DFT results

Formula & Space group & Method & Remark & Result \\
\hline
K2SrO2 & Pbcn, No. 60 & r2SCAN+rVV10 & - & cell volume per atom 21 Å³/atom \\
SmYGe2 & Pmn2_1, No. 31 & DFT-PBEsol & 4f moments left out & total magnetic moment per atom 0.0 μB/atom \\
PbMgV2O8 & C2/m, No. 12 & r2SCAN+U & - & density 4.84 g/cm^3; formation energy with respect to competing phases 28 meV per atom \\
ordered Ga0.5Al0.5Te & Cmc2_1, No. 36 & r2SCAN+rVV10 & - & shear modulus G 13 GPa; Young's modulus E 33 GPa \\